Calculated properties

| Crystal | Symmetry | Theory | Remark | Magnetic moment [μB/atom] |
|---|---|---|---|---|
| HgTaS2 | No. 187 | r2SCAN+rVV10 | - | 0.00 |
| AgOCN | No. 11 | rev-vdW-DF2 | - | 0.00 |
| HoTl3In4 | No. 123 | r²SCAN | 4f moments left out | 0.00 |
| InGa3TeSe3 | R3m | r2SCAN+rVV10 | - | 0.00 |
| Ca5In2Sb6 | No. 55 | r²SCAN | - | 0.00 |
| LuAlF6 | P21/m | r²SCAN | - | 0.00 |
| NaMnCdGe2 | P21/m | r²SCAN | - | 0.00 |
| ErNb4C5 | No. 12 | r²SCAN | 4f moments left out | 0.00 |